Computed values

| Compound | Symmetry | System | Method | Remark | Substitution energy [eV] |
|---|---|---|---|---|---|
| TaW2Mo3 | P4/mmm | substitutional titanium on the tantalum site, 1 in 4 | DFT-PBEsol | doubtful | -0.17 |
| Mn13Si3 | Pm-3m | substitutional iron on the manganese site (site 2 of 4), 1 in 26 | r²SCAN+rVV10 | doubtful: the run may have ended in a false, metastable or unconverged electronic or spin state | -0.53 |
| wurtzite ZnO | P63mc | Se substituting for O, 1 in 24 | DFT-PBEsol | - | 2.68 |
| YLuO3 | Cm | substitutional sulfur on the oxygen site (site 7 of 9), 1 in 18 | r²SCAN+D3(BJ)-ATM | - | 4.60 |
| La4MnOSe6 | P63mc | substitutional strontium on the lanthanum site (site 1 of 2), 1 in 8 | DFT-r2SCAN | - | 1.66 |
| Ti6Ir7Al16 | Fm-3m | substitutional vanadium on the titanium site, 1 in 6 | r²SCAN+SOC | - | 0.61 |
| ordered InP0.125As0.75Sb0.125 | Fmm2 | substitutional germanium on the indium site (next to 2 As, 1 P and 1 Sb), 1 in 16 | r²SCAN+SOC | doubtful: it includes the strain energy of another functional's geometry | 1.31 |
| Ta3Al2C | P4132 | substitutional sodium on the aluminum site, 1 in 8 | DFT (LDA) | doubtful: it includes the strain energy of another functional's geometry | 3.12 |